First-principles data

Compound; Symmetry; System; Theory; Result
double perovskite Sr₂CuTeO₆; -; -; HSE06; "MFP below which phonons contribute 50% of κ_lat at 300 K (HSE06, BTE) 6.3 nm; fraction of the scattering of heat-carrying phonons arising from four-phonon (4ph) processes in an HSE06 Boltzmann transport calculation at 300 K 19.1 %"
MgCd3Se4; P-43m; carriers: holes, per-atom: 0.1; r²SCAN; "r2SCAN Tc for p-type doping of 0.1 holes per atom 0.0 K; Tc (anisotropic, r2SCAN, 0.1 holes/atom) 0.0 K; r2SCAN λep at a hole doping of 0.1 h⁺/atom 0.27; Allen–Dynes log-average phonon frequency (0.1 holes/atom, r2SCAN) 6.7 meV"
CaAuO₂; C2/m; -; r²SCAN; E_form -1.71 eV per atom
CsCuO₂; Cmcm; -; derived from AMSET without the carriers' screening of phonons (r2SCAN's bands fitted to HSE06's, with spin-orbit coupling), and from the phonons' Boltzmann equation (r2SCAN+U); ZT_max (p-type, T = 300 K, calculated κph) 0.0124
Ag₂FeSiSe₄; Pmn2₁; -; HSE06; theoretical band-gap energy 2.03 eV
Ba₃Fe₂O₆; I4/mmm; -; HSE06; ω_max(Γ) in HSE06 without LO-TO splitting 619 cm⁻¹
Ag₂HgSnTe₄; I4̄; -; r2SCAN+rVV10; compression modulus 44 GPa
Cu₂HgSiSe₃S; Cm; -; HSE06; theoretical direct band gap 1.10 eV